Calculated properties

* Ag4Al5 (P-1): PBEsol Debye characteristic temperature from elastic data 295.0 K
* Pb8Se3S5 (P2/m): PET-MAD-S 1.6 (machine-learned potential) Debye characteristic temperature from elastic data 190.2 K
* ordered Ba0.2Ca0.8Se (No. 12): PET-OMAD-S (machine-learned potential) Debye characteristic temperature from elastic data 288.5 K
* Co2Cu2Ag3Al (P4mm): MACE-MPA-0 (machine-learned potential) Debye characteristic temperature from elastic data 311.9 K